Simulation summary

substitutionally Al-doped w-CdS (P6_3mc), Al on 6.25% of the Cd sites, 1.2×10²¹ cm⁻³, ordered neutral dopants, r2SCAN+rVV10 lattice parameters of the pristine host, spin-orbit coupling neglected / r²SCAN (remark: not checked against measurements) / Fermi energy above the conduction band edge for jellium doping of the pure host to the same electron density 1.357 eV
Sb-doped anatase TiO2 (I41/amd) with 6.25% of the Ti sites substituted (1.8×10²¹ cm⁻³), periodic neutral impurities, r2SCAN lattice of the undoped host, spin-orbit coupling neglected / TASK on r2SCAN geometries (remark: not checked against measurements) / Fermi energy above the conduction band edge for jellium doping of the pure host to the same electron density 0.435 eV
InN (space group P6_3mc) doped with 8.9×10²⁰ cm⁻³ of Te replacing 2.78% of the N atoms, periodic neutral impurities, r2SCAN lattice of the undoped host, spin-orbit coupling neglected / LAK on r2SCAN geometries (remark: not checked against measurements) / Fermi level relative to the conduction band minimum in the rigid-band model of the undoped host with the same number of electrons 1.516 eV / rigid-band DOS at E_F of the host at the same n-type carrier concentration 1.6e+21 per eV per cm³
Te-doped Si3Ge (P-4m2, 0.521% of Si sites substituted, 1.9×10²⁰ cm⁻³), chemically ordered alloy, neutral supercell dopants, site coordinated by 2 Si + 2 Ge, host r2SCAN lattice constants, mm2 site symmetry, SOC neglected / LAK on r2SCAN geometries (remark: not checked against measurements; another form is close in energy, and other methods may prefer it; the sampled k-points may miss some valleys) / Fermi energy above the conduction band edge for jellium doping of the pure host to the same electron density 0.200 eV
cubic ZnS (F-43m) with Al on 3.12% of the Zn sites (8.0×10²⁰ cm⁻³), periodic array of neutral dopants, at the undoped r2SCAN lattice, no spin-orbit coupling / HSE06 on r2SCAN geometries (remark: not checked against measurements) / Fermi level relative to the conduction band minimum in the rigid-band model of the undoped host with the same number of electrons 1.032 eV / rigid-band DOS at E_F of the host at the same n-type carrier concentration 2.6e+21 per eV per cm³
Se-doped BAs (F-43m, 3.12% of As sites substituted, 1.1×10²¹ cm⁻³), periodic neutral impurities, r2SCAN lattice of the undoped host, spin-orbit coupling neglected / HSE06 on r2SCAN geometries (remark: not checked against measurements) / Fermi energy above the conduction band edge for jellium doping of the pure host to the same electron density 0.308 eV
wurtzite CdS (P63mc) with Cl on 1.39% of the S sites (2.8×10²⁰ cm⁻³), periodic array of neutral dopants, at the undoped r2SCAN+rVV10 lattice, no spin-orbit coupling / LAK on r2SCAN geometries (remark: not checked against measurements) / Fermi level relative to the conduction band minimum in the rigid-band model of the undoped host with the same number of electrons 0.625 eV / rigid-band DOS at E_F of the host at the same n-type carrier concentration 8.5e+20 per eV per cm³
cubic ZnS (F-43m) with Br on 3.12% of the S sites (8.0×10²⁰ cm⁻³), periodic array of neutral dopants, at the undoped r2SCAN lattice, no spin-orbit coupling / TASK on r2SCAN geometries (remark: not checked against measurements) / Fermi level relative to the conduction band minimum in the rigid-band model of the undoped host with the same number of electrons 0.859 eV / rigid-band DOS at E_F of the host at the same n-type carrier concentration 4.5e+21 per eV per cm³
ZnO (P63mc) with Mo on 1.39% of the Zn sites (5.9×10²⁰ cm⁻³), periodic array of neutral dopants, at the undoped r2SCAN lattice, site symmetry 3m, no spin-orbit coupling / r²SCAN (remark: not checked against measurements) / Fermi energy above the conduction band edge for jellium doping of the pure host to the same electron density 1.222 eV
Si-doped BAs (F-43m, 6.25% of B sites substituted, 2.3×10²¹ cm⁻³), periodic neutral impurities, r2SCAN lattice of the undoped host, spin-orbit coupling neglected / r²SCAN (remark: not checked against measurements) / Fermi level relative to the conduction band minimum in the rigid-band model of the undoped host with the same number of electrons 0.440 eV / rigid-band DOS at E_F of the host at the same n-type carrier concentration 9.4e+21 per eV per cm³
Si-doped BAs (F-43m, 3.12% of B sites substituted, 1.1×10²¹ cm⁻³), periodic neutral impurities, r2SCAN lattice of the undoped host, spin-orbit coupling neglected / HSE06 on r2SCAN geometries (remark: not checked against measurements) / Fermi energy above the conduction band edge for jellium doping of the pure host to the same electron density 0.308 eV
Si-doped GaAlAs2 (P-4m2, 6.25% of Ga sites substituted, 6.8×10²⁰ cm⁻³), ordered alloy, neutral dopants in a periodic supercell, undoped r2SCAN lattice parameters, without SOC / HSE06 on r2SCAN geometries (remark: not checked against measurements; the sampled k-points may miss some valleys) / Fermi energy above the conduction band edge for jellium doping of the pure host to the same electron density 0.395 eV
Br-doped ZnTe (F-43m, 6.25% of Te sites substituted, 1.1×10²¹ cm⁻³), ordered neutral dopants, r2SCAN+rVV10 lattice parameters of the pristine host, spin-orbit coupling neglected / LAK on r2SCAN geometries (remark: not checked against measurements; the Fermi level is uncertain; the sampled k-points may miss some valleys) / electron Fermi energy referenced to the conduction band edge 0.698 eV
InGaZnO4 (space group R3m) doped with 3.1×10²¹ cm⁻³ Sb on 25% of the Zn sites, crystal with Ga and Zn in separate layers, neutral periodic doping, lattice not relaxed after doping (undoped r2SCAN), site symmetry 1, without SOC / HSE06 on r2SCAN geometries (remark: not checked against measurements; the host is distorted throughout the cell; another form is close in energy, and other methods may prefer it) / Fermi energy above the conduction band edge for jellium doping of the pure host to the same electron density 2.116 eV
Sb-substituted cubic SrTiO3 (Pm-3m) ([Sb] = 2.1×10²¹ cm⁻³, 12.5% of Ti sites), periodic neutral impurities, r2SCAN lattice of the undoped host, spin-orbit coupling neglected / HSE06 on r2SCAN geometries (remark: not checked against measurements; forms that distort the whole host were lower) / Fermi energy above the conduction band edge for jellium doping of the pure host to the same electron density 0.262 eV
InN (space group P6_3mc) doped with 4.5×10²⁰ cm⁻³ of Te replacing 1.39% of the N atoms, periodic neutral impurities, r2SCAN lattice of the undoped host, spin-orbit coupling neglected / LAK on r2SCAN geometries (remark: not checked against measurements) / Fermi energy above the conduction band edge for jellium doping of the pure host to the same electron density 1.181 eV
GaN (P63mc) at a doping level of 1.2×10²¹ cm⁻³ (2.78% substitution of Ga by Ti), periodic neutral doping, host r2SCAN lattice, single mirror plane at the site, without spin-orbit coupling / LAK on r2SCAN geometries (remark: not checked against measurements; another form is close in energy, and other methods may prefer it; dopant states pin the Fermi level, so the carrier count is an estimate) / electron Fermi energy referenced to the conduction band edge 0.275 eV
Cl-doped ZnTe (F-43m, 5.6×10²⁰ cm⁻³, 3.12% of Te sites substituted), ordered neutral dopants, r2SCAN+rVV10 lattice parameters of the pristine host, spin-orbit coupling neglected / TASK on r2SCAN geometries (remark: not checked against measurements) / Fermi energy above the conduction band edge for jellium doping of the pure host to the same electron density 0.476 eV
Se-doped AlAs (F-43m, 6.25% of As sites substituted, 1.4×10²¹ cm⁻³), periodic neutral impurities, r2SCAN lattice of the undoped host, spin-orbit coupling neglected / r²SCAN (remark: not checked against measurements) / electron Fermi energy referenced to the conduction band edge 0.477 eV
rutile GeO2 (P42/mnm) with Ta/(Ta+Ge) = 6.25% (2.2×10²¹ cm⁻³), periodic neutral impurities, r2SCAN lattice of the undoped host, spin-orbit coupling neglected / r²SCAN (remark: not checked against measurements; dopant states pin the Fermi level, so the carrier count is an estimate) / Fermi level relative to the conduction band minimum in the rigid-band model of the undoped host with the same number of electrons 0.397 eV / rigid-band DOS at E_F of the host at the same n-type carrier concentration 7.5e+20 per eV per cm³
Si-doped GaSb (F-43m, 6.25% of Ga sites substituted, 1.1×10²¹ cm⁻³), ordered neutral dopants, r2SCAN+rVV10 lattice parameters of the pristine host, spin-orbit coupling neglected / LAK on r2SCAN geometries (remark: not checked against measurements; the sampled k-points may miss some valleys) / Fermi energy above the conduction band edge for jellium doping of the pure host to the same electron density 0.566 eV
Zn2SnO4 (P4122) with Cl/(Cl+O) = 1.56% (7.7×10²⁰ cm⁻³), periodic array of neutral dopants, site beside 3 Zn and 1 Sn, at the undoped r2SCAN lattice, no spin-orbit coupling / r²SCAN (remark: not checked against measurements) / Fermi energy above the conduction band edge for jellium doping of the pure host to the same electron density 0.969 eV
InGaZnO4 (R3m) with Re on 11.1% of the In sites (1.4×10²¹ cm⁻³), crystal with Ga and Zn in separate layers, periodic array of neutral dopants, at the undoped r2SCAN lattice, no spin-orbit coupling / TASK on r2SCAN geometries (remark: not checked against measurements) / Fermi level relative to the conduction band minimum in the rigid-band model of the undoped host with the same number of electrons 1.249 eV / rigid-band DOS at E_F of the host at the same n-type carrier concentration 2.1e+21 per eV per cm³
I-doped CdTe (F-43m, 4.5×10²⁰ cm⁻³, 3.12% of Te sites substituted), ordered neutral dopants, r2SCAN+rVV10 lattice parameters of the pristine host, spin-orbit coupling neglected / LAK on r2SCAN geometries (remark: not checked against measurements; the sampled k-points may miss some valleys) / Fermi energy above the conduction band edge for jellium doping of the pure host to the same electron density 0.967 eV
Ta-substituted cubic SrTiO3 (Pm-3m) ([Ta] = 2.1×10²¹ cm⁻³, 12.5% of Ti sites), periodic neutral impurities, r2SCAN lattice of the undoped host, spin-orbit coupling neglected / HSE06 on r2SCAN geometries (remark: not checked against measurements; forms that distort the whole host were lower) / Fermi energy above the conduction band edge for jellium doping of the pure host to the same electron density 0.262 eV
MgZnO2:Cl (space group Pmc2₁) with Cl substituting 6.25% of O, [Cl_O] = 2.6×10²¹ cm⁻³, ordered alloy, periodic array of neutral dopants, site beside 2 Mg and 2 Zn, at the undoped r2SCAN lattice, site symmetry m, no spin-orbit coupling / TASK on r2SCAN geometries (remark: not checked against measurements; another form is close in energy, and other methods may prefer it) / Fermi level relative to the conduction band minimum in the rigid-band model of the undoped host with the same number of electrons 1.484 eV / rigid-band DOS at E_F of the host at the same n-type carrier concentration 3.4e+21 per eV per cm³
Ti-doped InGaZnO4 (R3m, 4% of In sites, 4.9×10²⁰ cm⁻³), periodically doped crystal, Ga and Zn segregated by layer, neutral dopants, cell held at the pristine r2SCAN size and shape, no spin-orbit interaction / r²SCAN (remark: not checked against measurements) / Fermi level relative to the conduction band minimum in the rigid-band model of the undoped host with the same number of electrons 0.788 eV / rigid-band DOS at E_F of the host at the same n-type carrier concentration 1.1e+21 per eV per cm³
1.4×10²¹ cm⁻³ Si-doped InAlP2 (P-4m2 host, Al-site dopant fraction 12.5%), ordered alloy, neutral dopants in a periodic supercell, undoped r2SCAN lattice parameters, without SOC / r²SCAN (remark: not checked against measurements; the sampled k-points may miss some valleys) / Fermi energy above the conduction band edge for jellium doping of the pure host to the same electron density 0.383 eV
chlorine-doped 2H-WS2 (P63/mmc) at a doping concentration of 2.3×10²¹ cm⁻³ (6.25% of S sites), bulk layered, fixed cell of the undoped crystal (r2SCAN+rVV10), periodic neutral dopants, 3m site, SOC excluded / HSE06 on r2SCAN+rVV10 geometries (remark: not checked against measurements; another form is close in energy, and other methods may prefer it) / Fermi level relative to the conduction band minimum in the rigid-band model of the undoped host with the same number of electrons 0.273 eV / rigid-band DOS at E_F of the host at the same n-type carrier concentration 1.5e+22 per eV per cm³
W-substituted cubic SrTiO3 (Pm-3m) ([W] = 2.1×10²¹ cm⁻³, 12.5% of Ti sites), periodic neutral impurities, r2SCAN lattice of the undoped host, spin-orbit coupling neglected / HSE06 on r2SCAN geometries (remark: not checked against measurements) / Fermi energy above the conduction band edge for jellium doping of the pure host to the same electron density 0.397 eV
rutile GeO2 (P42/mnm) with Sb/(Sb+Ge) = 4.17% (1.5×10²¹ cm⁻³), periodic neutral impurities, r2SCAN lattice of the undoped host, spin-orbit coupling neglected / r²SCAN (remark: not checked against measurements; the Fermi level is uncertain) / electron Fermi energy referenced to the conduction band edge 1.269 eV
BP (F-43m) with C on 3.12% of the B sites (1.3×10²¹ cm⁻³), periodic array of neutral dopants, at the undoped r2SCAN lattice, no spin-orbit coupling / LAK on r2SCAN geometries (remark: not checked against measurements) / Fermi level relative to the conduction band minimum in the rigid-band model of the undoped host with the same number of electrons 0.296 eV / rigid-band DOS at E_F of the host at the same n-type carrier concentration 6.9e+21 per eV per cm³